DFT results

Crystal; Symmetry; Method; Result; observed
Bi2O2(TeO3); Aem2; r2SCAN+rVV10; "energy above the convex hull 0.0 meV atom⁻¹; cohesive energy of the solid 4.06 eV per atom; ρ_calc 7.97 g cm⁻³; ΔEf with SOC -1.205 eV per atom"; density = 7.78 g/cm³ (smirnite, specific gravity)
CrTeCl; P3m1; r2SCAN+rVV10; ΔEf -0.95 eV per atom; -